At the PET-OMat-S (machine-learned potential) level, Cr [Im-3m] shows a shear modulus (Hill average) of 117.9 GPa, a Young's modulus (Hill average) of 296.6 GPa, an elastic constant C11 of 418.7 GPa, an elastic constant C12 of 96.43 GPa, an elastic constant C44 of 95.51 GPa and a Poisson's ratio (Hill average) of 0.258. In the lab, it shows a shear modulus of 117 GPa (bcc), a Young's modulus of 279 GPa (293 K), a C11 of 350 GPa (single crystal, 293 K), a C12 of 66 GPa (single crystal), a C44 of 99 GPa (bcc, 298 K) and a Poisson's ratio of 0.21 (293 K).

According to MACE-MPA-0 (machine-learned potential), Pt2RuNiSi4 [No. 6] has a shear modulus (Hill average) of 77.50 GPa, a Young's modulus (Hill average) of 203.3 GPa, a Poisson's ratio (Hill average) of 0.311, a longitudinal speed of sound in a polycrystal of 5.414 km/s, a transverse speed of sound in a polycrystal of 2.833 km/s and an elastic Debye temperature of 389.3 K.